Simulation summary

formula, symmetry, method, result
monoclinic CrMn2S6, "C2/m, monoclinic", r2SCAN+rVV10, magnitude of CQ(Cr) 1.44 MHz; highest ν_NQR(Cr) 0.772 MHz
triclinic C12H16BrNO3, "P-1, triclinic", r2SCAN+rVV10, magnitude of CQ(Br) 534 MHz; highest ν_NQR(Br) 267 MHz
hexagonal Al3Ge2Nb3Ni, "P-62m, hexagonal", DFT-r2SCAN, magnitude of CQ(Ni) 1.53 MHz; highest ν_NQR(Ni) 0.767 MHz; principal EFG component Vzz at the Al site -1.42 ×10²¹ V/m²; Al quadrupolar asymmetry parameter ηQ 0.30; magnitude of CQ(Al) 5.03 MHz; highest ν_NQR(Al) 1.48 MHz
tetragonal CrF6Sr2, "P42/mnm, tetragonal", r2SCAN+U, magnitude of CQ(Cr) 36.9 MHz; highest ν_NQR(Cr) 18.6 MHz